iron(II) tetrafluoroborate (C2/m), (100) surface plane, terminated by half a layer of F, with B, half a layer of F and 2 F beneath by r2SCAN+U+rVV10 => vertical relaxation of surface fluorine (negative towards the centre of the slab) 0.02 Å
Ba4RhO6 (R-3c), (02-21) surface plane, terminated by half a layer of Ba2Rh, with O beneath by r²SCAN => vertical relaxation of surface rhodium (negative towards the centre of the slab) -0.49 Å
B33 ZrAl, (001) surface plane, ZrAl-terminated, with ZrAl beneath by r²SCAN => vertical relaxation of surface zirconium (negative towards the centre of the slab) -0.16 Å, vertical relaxation of surface aluminum (negative towards the centre of the slab) 0.09 Å
bismuth diselenide (C2/m), (31-2) surface plane, Se-terminated, with Se, Se and Bi beneath by r2SCAN+rVV10 => vertical relaxation of surface selenium (negative towards the centre of the slab) 0.06 Å